Calculated properties

Calculations on S4SnV in #10 (-1.6% uniaxial deformation along [001]) with PBE+D3(BJ) yield a lattice constant a of 5.456 Å, a lattice parameter b of 3.454 Å, a c-axis length of 6.168 Å, a crystal density of 4.256 g/cm3, an average nearest-neighbor distance of 2.404 Å and a distance from vanadium to the closest atom in its first coordination shell of 2.359 Å.
With PET-OMat-S (machine-learned potential), we obtain for CuPt-ordered As2GaIn in #160 (biaxially strained by +0.8% in the (0001) plane) a lowest optical phonon frequency at Γ (imaginary shown as negative) of 41.61 1/cm.
Calculations on Al2As3In4P3 in #25 (biaxially strained by -1% in the (001) plane) with HSE06@PBE yield a calculated VBM–CBM gap of 1.4 eV.
With DFT (PBEsol), we obtain for NaPdPSe4 in I4/mcm (-1.5% biaxial strain in the (100) plane, other dimensions held) a mh* (harmonic average over directions) of 1.007 m₀, an elastic strain energy of 3.179 meV atom⁻¹ and a mean in-plane normal stress in the tension-positive convention of -1.186 GPa.